First-principles data

- orthorhombic GeTi in Cmcm, No. 63, (001) surface, 5.5 Å film: vdW-DF2 calculated band gap 0.0 eV
- rhombohedral TaTe$_8$Zr$_3$ in R$\bar{3}$m, No. 166, ultrathin sheet, 1 layer: HSE06+D3(BJ) calculated band gap 0.0 eV
- cubic AlMgNiRu in F$\bar{4}$3m, No. 216, (110) surface, 16.8 Å film: optB86b-vdW work function 4.5 eV
- tetragonal Ca$_9$In$_4$ in I4/m, No. 87, (101) surface, 4.9 Å film: DFT-LDA calculated band gap 0.0 eV
- tetragonal OSc$_2$Sn$_2$Ti$_2$ in I4/mmm, No. 139, (100) surface, 4.1 Å film: DFT-LDA density of states within about 0.2 eV of the Fermi level 1.272 states/eV per atom
- ilmenite-type O$_3$SnZn in R$\bar{3}$, No. 148, (0001) surface, 4.7 Å film: HSE06@PBE electron affinity 3.8 eV
- A15 PdV$_3$ in Pm$\bar{3}$n, No. 223, iron on the palladium site (Fe$_\text{Pd}$), 25% Fe: HSE06 hybrid DFT density of states within about 0.4 eV of the Fermi level 0.675 states/eV per atom
- hexagonal AlIn$_3$O$_6$ in P$\bar{6}$m2, No. 187: r2SCAN meta-GGA volume 12 Å³/atom